Calculated properties

formula, space group, case, theory, remark, result, measured
Cu2WTe4, P-42m, -, r²SCAN+rVV10 and r²SCAN, -, mean longitudinal polar phonon 13 meV, -
CaZn3O4, Cm, -, r²SCAN, signs depend on the cell's orientation, piezoelectric stress coefficient (e11) -0.52 C/m²; piezoelectric stress coefficient (e12) 0.42 C/m²; piezoelectric stress coefficient (e13) 0.03 C/m²; piezoelectric stress coefficient (e15) -0.86 C/m²; piezoelectric stress coefficient (e24) 0.45 C/m²; piezoelectric stress coefficient (e26) 0.36 C/m², -
CaScAlSiO6, C2, -, r²SCAN, -, refractive indices for light polarised (at θ = 77° from z and φ = 180° from x) 1.771; refractive indices for light polarised (along b) 1.782; refractive indices for light polarised (at θ = 13° from z and φ = 0° from x) 1.792, -
Mg4B6O13, I-43m, -, HSE06, -, electronic permittivity 2.66; refractive index 1.63; birefringence 0.000; reflectance below the gap 0.057; electronic polarisability 17.8 Å³ per formula unit, -
InSbSe3, Cmc21, -, r²SCAN+rVV10 and r²SCAN, -, strongest infrared line 140 cm-1; strongest infrared line's intensity 454 km/mol; total infrared intensity 1716 km/mol; highest polar longitudinal frequency 225 cm-1, -
CaMg14NiO16, Pmmm, -, r²SCAN+U, without LO-TO splitting, highest zone-center phonon 661 cm-1, -
Zn2SiS4, I-42m, -, r²SCAN, -, largest longitudinal e 0.15 C/m²; largest longitudinal d 2.0 pC/N; largest shear d 5.3 pC/N; size of hydrostatic d 0.0 pC/N; largest longitudinal g 27.7 mV m/N; largest thickness coupling k2 0.3 %, -
Ca3As2 (calcium arsenide), P-3m1, -, r²SCAN and r²SCAN+rVV10, -, electronic permittivity 7.00; ionic permittivity 7.55; refractive index 2.65; birefringence 0.093; reflectance below the gap 0.204; electronic polarisability 22.2 Å³ per formula unit, -
wurtzite ZnS, P63mc, -, r²SCAN, -, percent change of axes for 1 percent of volume (a) 0.34; percent change of axes for 1 percent of volume (c) 0.32, -
Zn3GaRhO6, R3m, at T = 600 K, r²SCAN, -, lattice thermal conductivity within one 100 nm grain (a) 12 W/(m K); lattice thermal conductivity within one 100 nm grain (b) 12 W/(m K); lattice thermal conductivity within one 100 nm grain (c) 3.2 W/(m K), -
C15 ZrZn2, -, -, r²SCAN, -, highest phonon frequency 264 cm-1; mean phonon frequency 151 cm-1; Debye temperature of the mean phonon frequency 289 K; widest phonon gap 0 cm-1; zero point energy 28.0 meV/atom; isochoric specific heat at 298 K 0.322 J/(g K), "Debye temperature = 327 K (cubic Laves, MgCu2 type, calorimetric, low-temperature heat capacity)"
chalcopyrite cadmium germanium arsenide, -, -, r²SCAN+rVV10, -, rms displacement along one axis at 0 K (Cd) 0.046 Å; rms displacement along one axis at 0 K (Ge) 0.042 Å; rms displacement along one axis at 0 K (As) 0.043 Å, -